| formula | space group | case | functional | remark | result | measured |
|---|---|---|---|---|---|---|
| Co-Ni-Cu-Al compound Co2Ni3CuAl6 | Pmm2, orthorhombic | - | PET-OMat-S (machine-learned potential) | - | enthalpy of formation -0.6 eV/atom | - |
| Sc2Ge2S5 | P-3m1 | - | PET-OMAD-S (machine-learned potential) | doubtful: it includes the strain energy of another functional's geometry | enthalpy of formation -1.2 eV/atom | - |
| AlB2-type hafnium diboride(11-20) surface | P6/mmm, hexagonal | 9.4 Å thick film | r2SCAN meta-GGA | - | work function Φ 4.3 eV | HfB2 (P6/mmm): work function 3.83 eV |
| Al4AsSb3 | R3m, rhombohedral | - | r2SCAN meta-GGA | - | calculated electronic band gap 0.8 eV | - |
| sodium yttrium chloride (Na3YCl6) | R-3, rhombohedral | (11-20) facet, 7.0 Å thick film | r2SCAN meta-GGA | - | electron affinity (EA) 2.1 eV | - |
| Al2O5Si(001) surface | Cmcm, orthorhombic | 13.6 Å thick film | DFT (PBE) | - | valence band maximum below the vacuum level 7.8 eV | - |
| Li2Si | R-3m | In substituting for Si, 1 in 8 | r2SCAN+D3(BJ) | doubtful: it includes the strain energy of another functional's geometry | substitution energy E_sub 0.3 eV | - |
| Ga2AlInO6 (gallium aluminum indium oxide) | R3, rhombohedral | - | revPBE | - | effective mass of electrons 0.26 mₑ | - |
| AlNZr2 MAX phase | - | neutral Al vacancy (V_Al), 32-atom host supercell, chemical potentials taken from the elemental phases | optB88-vdW | doubtful: it includes the strain energy of another functional's geometry | formation enthalpy 3.0 eV | - |
| Ge5SSe2Te2 | Cm | - | GLLB-SC | - | hole effective mass (harmonic mean over directions) 0.085 mₑ | - |
| defect chalcopyrite cadmium thioaluminate | I-4, tetragonal | Au at the Cd position (Au_Cd), 1-in-5 replacement | DFT (PBE) | - | net magnetic moment of the simulation cell (spin only) 1 μ_B; max. atomic spin moment ms 0.267 μ_B | - |
| CoIP | Pca21, orthorhombic | atomically thin sheet, 1 ML | rev-vdW-DF2 | - | work function Φ 5.1 eV | - |